YbPtIn2 (Cmcm, orthorhombic) by r2SCAN meta-GGA => states at the Fermi level per eV per atom of its element (Yb 5d) 0.38, states at the Fermi level per eV per atom of its element (Yb 4f) 1.43, states at the Fermi level per eV per atom of its element (Pt 5d) 0.19, states at the Fermi level per eV per atom of its element (In 5s) 0.045, states at the Fermi level per eV per atom of its element (In 5p) 0.40